Simulation summary

When the gas-phase ligand-exchange reaction HfHCl₃ + AlH₃ → HfH₂Cl₂ + AlH₂Cl is calculated with ωB97X-D3(BJ), the Hf-H bond length in the first product (bond formed by the reaction) is 1.84 Å, the MBO of the newly formed Hf–H bond in product 1 is 0.97, the Hirshfeld atomic charge of hafnium in product 1 is 0.69 e, the newly formed Al–Cl bond distance in product 2 is 2.10 Å, the Mayer bond order between the newly bonded Al and Cl atoms in the second product is 1.18 and the Al Hirshfeld charge (product 2) is 0.52 e.